HSE06-D3(BJ)//r2SCAN+rVV10 with a CCSD(T) cluster correction predicts that the reaction B(C2H5)2* → BH(C2H5)* + C2H4(g) (β-hydride elimination; the group's β H atom goes to the B atom that bore the alkyl) at the two atoms of one dimer (Ge-B(C2H5)2 and Ge-H) on otherwise H-covered Si(001)-2×1, with its top layer of Ge (2.36 nm² cell) (remark: not checked against measurements; no saddle was found) has an activation barrier of 1.60 eV.

RPBE//r2SCAN+rVV10 gives the reaction O-AlMe2* + tBuOH → O-AlMe(OtBu)* + CH4 (co-reactant's ligand exchange; following O-H* + AlMe3 → O-AlMe2* + CH4; the grafted Al is bonded to one O and one OH of the surface) on low-cristobalite SiO2(101) carrying 4.9 single (Q³) SiOH groups per 100 Å² (1.63 nm² cell) (remark: r2SCAN+rVV10 missed its lab check on barriers) an activation barrier (from the adsorbed state) of 0.81 eV, a transition-state energy (relative to the separated reactants) of 0.51 eV and a reverse barrier (from the adsorbed products) of 1.35 eV.

HSE06-D3(BJ)//r2SCAN+rVV10 predicts that the etch step (*Ge)(*GeH)2GeI + HI(g) → (*GeH)2GeI2 + *GeH (HI breaking the Ge-Ge back bond) on Ge(110) with a single hydrogen atom chemisorbed on each first-layer germanium atom (1.36 nm² cell) (remark: r2SCAN+rVV10 missed its lab check on barriers; other bonds change too) has an activation barrier (from the adsorbed state) of 1.92 eV, a transition-state energy (relative to the separated reactants) of 1.65 eV, a reverse barrier of 1.93 eV and an overall barrier (largest rise from any state to a later one) of 1.92 eV.

r2SCAN+rVV10 predicts that the reaction O-SnMe(NMe2)2* + H2O → O-SnMe(NMe2)(OH)* + HNMe2 (co-reactant's ligand exchange; following O-H* + SnMe(NMe2)3 → O-SnMe(NMe2)2* + HNMe2; the grafted Sn is bonded to one O and one OH of the surface) on hydroxylated (010) surface of β-Ga2O3 with terminal and bridging OH densities of 5.8 and 5.8 nm⁻², respectively (1.37 nm² cell) (remark: this method missed its lab check on barriers; a higher saddle may lie on the way; the barrier may be largely the molecule's release from another site) has an activation barrier (from the adsorbed state) of 0.86 eV, a transition-state energy (relative to the separated reactants) of -0.02 eV and a reverse barrier (from the adsorbed products) of 0.69 eV.

RPBE//r2SCAN+rVV10 predicts that the etch step (*Si)2(*SiI)SiI + H2O(g) → (*Si)2(*SiI)Si(OH) + HI(g) (H2O replacing I) on I-terminated Si(100)-(2×1) (one I per dimer atom) (1.18 nm² cell) (remark: r2SCAN+rVV10 missed its lab check on barriers; a higher saddle may lie on the way; includes the strain of a crowded layer) has an activation barrier (from the adsorbed state) of 1.23 eV, a transition-state energy (relative to the separated reactants) of 1.28 eV, a reverse barrier (from the adsorbed products) of 1.65 eV and an overall barrier (largest rise from any state to a later one, desorption included) of 1.28 eV.

HSE06-D3(BJ)//r2SCAN+rVV10 predicts that the etch step (*N)Si(OH)3 + H2O(g) → *NH + Si(OH)4(g) (H2O breaking the last Si-N back bond; once the site has reacted with 2 H2O) on β-Si3N4(0001) with OH and NH coverages of 6.0 and 6.0 nm⁻² (1.50 nm² cell) (remark: r2SCAN+rVV10 missed its lab check on barriers; the reference surface relaxed to a lower form; the surface is metastable, as it has a lower form) has an activation barrier (from the adsorbed state) of 1.97 eV, a transition-state energy (relative to the separated reactants) of 1.35 eV and a reverse barrier (from the adsorbed products) of 2.46 eV.